Simulation summary

[DFT (r2SCAN)] HgZn3Se4 (space group P3m1), (11-20) surface, 10.1 Å film: electron affinity = 4.10 eV
[hybrid DFT (HSE06)] Zr3Mn2Au (space group #123): theoretical band gap = 0.00 eV
[r²SCAN+SOC] PdAsS (space group #198), (001) facet, 11.8 Å slab (remark: doubtful: it includes the strain energy of another functional's geometry): surface energy = 0.49 J/m2
[GAM] Pt4Ni4Ga (space group #139), (110) facet, 11.1 Å slab: theoretical band gap = 0.00 eV
[GAM] ScAgGa (space group #194), (11-20) facet, 6.7 Å slab: density of states within about 0.2 eV of the Fermi level = 1.071 states/eV per atom
[r²SCAN+rVV10] NbCo4Cu (space group F-43m), neutral Cu vacancy, 24-atom cell, from the pure elements: formation energy = 2.02 eV
[DFT (r2SCAN)] Ti2CoIrGe2 (space group #26): mean distance from Co to its 12 nearest neighbours = 2.704 Å
[hybrid DFT (HSE06)] Y4Ag3Zn (space group #123), (110) facet, 7.5 Å slab (remark: doubtful): density of states within about 0.2 eV of the Fermi level = 0.728 states/eV per atom
[PET-MAD-S 1.6+D3(BJ) (machine-learned potential)] HfSn3S8 (space group #8): volume = 22.9 Å³/atom
[SevenNet-0 (machine-learned potential)] BaCo2Ge2 (space group #139), (100) facet, 9.9 Å slab: surface energy = 0.83 J/m2
[r²SCAN+SOC] CrAl4 (space group #87): density of states within about 0.2 eV of the Fermi level = 0.355 states/eV per atom, largest spin moment on one atom = 0.726 μB, largest orbital moment on one atom, in size = 0.003 μB
[DFT (PBEsol)] Ba5Pd2Bi (space group Fmmm), neutral Ba vacancy (14-fold site), 32-atom cell, from the pure elements: formation energy = 0.53 eV
[hybrid DFT (HSE06)] HgZnS2 (space group Cm), (010) surface, 5.9 Å film: mean distance to the nearest neighbour = 2.348 Å, distance between the film's outermost nuclei = 4.379 Å, shortest distance between two atoms = 2.264 Å
[DFT (r2SCAN)] Ca2CuO3 (space group #71), point defect Te_{Cu}, 1/5 substitution: density of states within about 0.4 eV of the Fermi level = 0.134 states/eV per atom
[DFT (r2SCAN)] NbCo2Al3 (space group P4/mmm), Cd substituting for Al (8-fold site), 1 in 12: density of states within about 0.4 eV of the Fermi level = 0.474 states/eV per atom
[rMS-RPBEl] Ta3V3N10 (space group #38): theoretical band gap = 0.64 eV
[PET-OMat-S (machine-learned potential)] YFe2BSi (space group I4mm), (100) surface, 7.4 Å film: surface energy = 2.00 J/m2
[optB86b-vdW] AuAgBiSe3 (space group #11), neutral point defect Au_{Bi}, 24-site supercell: density of states within about 0.4 eV of the Fermi level = 0.447 states/eV per atom
[WC] TlAu3O6 (space group #12), point defect Pb_{Au} (site 2 of 2), 1/9 substitution: net spin moment of the cell = 0.974 μB, largest spin moment on one atom = 0.132 μB
[r²SCAN-L] MgTiPd2 (space group #65): density of states within about 0.4 eV of the Fermi level = 0.838 states/eV per atom
[DFT (r2SCAN)] Pt7Ag5 (space group #10), neutral point defect Pt_{Ag} (next to 8 Ag and 4 Pt), 24-atom supercell, Pt-rich conditions: formation energy = 0.19 eV
[r²SCAN+D3(BJ)-ATM] BaPtBiO6 (space group #149), neutral point defect Cu_{i}, 27-site supercell: density of states within about 0.4 eV of the Fermi level = 0.252 states/eV per atom
[DFT (r2SCAN)] Cu4Si2Se5S (space group #8): volume = 20.1 Å³/atom
[vdW-DF3-opt2] TaH2, thin film exposing the (111) face, ca. 10 Å thick, outermost hydrogen exchanged for chlorine: density of states within about 0.2 eV of the Fermi level = 0.388 states/eV per atom
[MACE-MPA-0 (machine-learned potential)] D03 Fe3Ga (space group Fm-3m), Ge substituting for Ga, 1 in 8: substitution energy = 0.02 eV
[DFT (PBEsol)] SrMgAuAg (space group #160), (11-20) facet, 9.4 Å slab: work function = 3.53 eV
[hybrid DFT (HSE06)] CuHgSI (space group #33), (010) facet, 8.3 Å slab: theoretical band gap = 2.14 eV
[hybrid DFT (HSE06)] CoAuIn (space group #156), (11-20) facet, 6.7 Å slab: density of states within about 0.2 eV of the Fermi level = 0.271 states/eV per atom, spin polarisation near the Fermi level = -3.62 %, largest spin moment on one atom = 1.989 μB
[HISS] HfNb2TiO8 (space group #44): theoretical band gap = 0.00 eV
[DFT (PBEsol)] RbRuF6, thin film exposing the (11-20) face, thickness ≈ 8 Å: net magnetic moment = 0.38 μB/atom
[r²SCAN+SOC] MgZr2N3 (space group #62), point defect Zn_{Mg}, 1/8 substitution: density of states within about 0.4 eV of the Fermi level = 0.164 states/eV per atom
[HSEsol] Mo3WReS9Te (space group #8): theoretical band gap = 0.00 eV